Computed values

DFT-r2SCAN predicts that ReK₃H₆ in Fm-3m has a highest spin magnetic moment among all atomic sites of 1.924 μ_B.

DFT-r2SCAN predicts that Hf substituting for Ta (site 4 of 4) in Ta4Cr2C3 in P3m1 (1 in 16) has a substitution energy of 0.18 eV.

PET-MAD-S 1.6 (machine-learned potential) predicts that a (100)-oriented Bi₂MgSr₂ surface in Cmc2₁ (9.7 Å film) has an E_surf of 0.75 J/m2.

DFT (LDA) gives InRh₃ in I4/mmm an electronic density of states near the Fermi level (within about 0.4 eV) of 1.062 states/eV per atom.

HSE06+D3(BJ) gives an I-for-Se substitution (I_{Se}) (next to 3 Sn) in Sn₃TaS₄Se₄ in P2/m (1 in 8) an electronic density of states near the Fermi level (within about 0.4 eV) of 0.203 states/eV per atom.

DFT-r2SCAN gives the (110) surface of CaMgLaAg in P4mm (8.0 Å film) a mean nearest-neighbour distance of 3.192 Å, a separation of the film's two opposite outermost atomic planes of 5.417 Å and a shortest interatomic contact of 3.037 Å.

r2SCAN+SOC gives a Sb-for-Te substitution (Sb_{Te}) (site 3 of 3) in monoclinic TaTe₂ in C2/m (1 in 18) an electronic density of states near the Fermi level (within about 0.4 eV) of 0.397 states/eV per atom.

DFT-HSE06 gives a Cs-for-Ba substitution (Cs_{Ba}) (site 1 of 2) in TlBa₂KI₆ in R3 (1 in 8) a calculated max. energy gap near EF of 3.734 eV, a calculated HOMO-LUMO energy gap ΔEHL of 0.614 eV, a total magnetic moment per cell of 1 μ_B and a highest spin magnetic moment among all atomic sites of 0.255 μ_B.